a slab model of the antipolar orthorhombic Pbca HfO2 (100) surface (free-standing, 8 cation layers) (bare slab, Miller indices for a 10.0 × 5.2 × 5.0 Å cell) was studied in r2SCAN+rVV10 (remark: not checked against measurements; the k-mesh can miss a band edge), where its energy from the valence band maximum to the vacuum level (average of both surfaces) equals 7.45 eV, its mean of the top- and bottom-surface EAs equals 3.14 eV and its computed bandgap (counting any surface states) equals 4.31 eV. a free-standing (011) slab of polar orthorhombic (Pca21) ZrO2 with 8 cation layers (polar c axis, 1×2 supercell, 1 F⁻ adsorbed on the positive surface and as many O replaced by F on the negative surface per 76 Å² cell) was studied in r2SCAN+rVV10 (remark: the same calculation in HSE06 missed its lab check; it may have no barrier to the lower form; only metastable; the k-mesh can miss a band edge), where its ionisation energy from the bulk band edge (polarisation's positive face) equals 7.61 eV and its bulk-referenced ionization potential of the negatively polarized surface equals 7.42 eV. a free-standing (0001) film of 4 cation layers cut from hexagonal (P-3m1) La2O3 (indices based on a 3.9 × 3.9 × 6.1 Å unit cell, 2×2 supercell, coverage of 5 H2O per 53 Å² on each side) was studied in r2SCAN+rVV10 (remark: not checked against measurements; the film left that phase as it relaxed, and what it became depends on the search; the phase may yet survive in DFT; sensitive to the arrangement of H; the k-mesh can miss a band edge), where its energy from the valence band maximum to the vacuum level (average of both surfaces) equals 5.31 eV, its mean of the top- and bottom-surface EAs equals 1.04 eV and its computed bandgap (counting any surface states) equals 4.27 eV. Within r2SCAN+rVV10, an m-Hf0.5Zr0.5O2 (-111) slab in vacuum (P21/c, 5 cation layers) (44 Å² in-plane cell with alternate Hf and Zr layers, 1 O replaced by 1 × 2 Cl at each of the two surfaces) (remark: not checked against measurements; the k-mesh can miss a band edge) is found to have an ionisation energy on the higher-vacuum-level side of 7.58 eV, an ionization energy of the surface with the lower vacuum level of 7.55 eV, an electron affinity of the surface with the higher vacuum level of 3.73 eV, an electron affinity (EA) on the lower-vacuum-level side of 3.70 eV and a computed bandgap (counting any surface states) of 3.85 eV. Within one-shot HSE06 on r2SCAN+rVV10 orbitals and geometries, an isolated slab of 3 cation layers cleaved from bulk rutile GeO2 (P42/mnm) along the (001) plane (pristine surface, fixed symmetry) (remark: this method missed its lab check; keeps its phase only while its symmetry is held; the k-mesh can miss a band edge) is found to have an ionization energy from the bulk VBM averaged over both surfaces of 8.64 eV. Within r2SCAN+rVV10, a (110)-cut slab of B1-MgO (Fm-3m) with 10 cationic layers and vacuum on both sides (cell: 2×2, cell area: 50 Å², NH3 uptake: 2 per face per cell) (remark: not checked against measurements; sensitive to the arrangement of H; the k-mesh can miss a band edge) is found to have an energy from the valence band maximum to the vacuum level (average of both surfaces) of 5.39 eV, a mean of the top- and bottom-surface EAs of 1.50 eV and a computed bandgap (counting any surface states) of 3.89 eV. a substrate-free brookite-type TiO2 film ((210) orientation, 2 cation layers) (bare slab, Miller indices for a 9.2 × 5.4 × 5.1 Å cell) was studied in r2SCAN+rVV10 (remark: not checked against measurements; the k-mesh can miss a band edge), where its energy from the valence band maximum to the vacuum level (average of both surfaces) equals 7.86 eV, its mean of the top- and bottom-surface EAs equals 4.52 eV and its computed bandgap (counting any surface states) equals 3.34 eV. Within r2SCAN+rVV10, a wurtzite ZnO (10-10) slab model (space group P63mc, 6 cation layers, no substrate) (adsorbate-free (2 × 1) surface unit cell) (remark: the same calculation in HSE06 missed its lab check; the k-mesh can miss a band edge) is found to have an ionization energy from the bulk VBM averaged over both surfaces of 6.25 eV.